Simulation summary

## alpha-silicon nitride, +2.4% biaxial strain in the (0001) plane
GFN1-xTB (tight binding) results
strain energy per atom: 14.03 meV/atom
average in-plane normal stress (+ tensile, − compressive): 8.142 GPa

## alpha-Ga2O3 (R-3c), -1% biaxial strain in the (0001) plane
GFN1-xTB (tight binding) results
strain energy per atom: 1.947 meV/atom
average in-plane normal stress (+ tensile, − compressive): -3.053 GPa

## quartz (silica) (P3221, no. 154), -1% uniaxial strain along [11-20]
Vashishta (force field) results
strain energy per atom: 0.235 meV/atom
tension-positive uniaxial stress: -0.604 GPa

## Sc2Ge2Se5, two-dimensional structure, +1% biaxial strain in its plane
DFT (LDA) results
strain energy per atom: 1.343 meV/atom
average in-plane stress σ2D (+ tensile, − compressive): 1.750 N/m

## rutile tin dioxide (P42/mnm, no. 136), +1.2% biaxial strain in the (110) plane
r²SCAN+D3(BJ) results
strain energy per atom: 5.819 meV/atom
average in-plane normal stress (+ tensile, − compressive): 6.302 GPa

## In2TeS (Ima2), +2% uniaxial strain along [100]
MACE-MPA-0 (machine-learned potential) results
remark: doubtful: it relaxed to a cell whose proportions differ from the given one's by over 8%
strain energy per atom: 1.847 meV/atom
tension-positive uniaxial stress: 0.920 GPa

## orthorhombic MgSiN2 (Pna21), -1% biaxial strain in the (100) plane
SevenNet-0+D3(BJ) (machine-learned potential) results
strain energy per atom: 2.227 meV/atom
average in-plane normal stress (+ tensile, − compressive): -3.390 GPa

## mercury sulfide (HgS) (P63mc, no. 186), -1.5% biaxial strain in the (10-10) plane
DFT-PBEsol results
strain energy per atom: 2.642 meV/atom
average in-plane normal stress (+ tensile, − compressive): -1.085 GPa